[DD-PBE0] interstitial H in amorphous In-La oxide (In:La = 5:1) (remark: a learned potential made the glass; not checked against measurements; leaves out levels buried in the valence band; some of its traps are shallow in r2SCAN, and may ionise in a larger cell): standard deviation over sites of the filled Kohn-Sham defect level (charge -1, as a hydroxyl beside two trapped electrons) = 0.33 eV
[HISS] hydrogen interstitial defect in a-In-Sb-O, In/Sb = 5/1 (remark: a learned potential made the glass; not checked against measurements; leaves out levels buried in the valence band; some of its traps are shallow in r2SCAN, and may ionise in a larger cell): standard deviation over sites of the filled Kohn-Sham defect level (charge -1, as a hydroxyl beside two trapped electrons) = 0.55 eV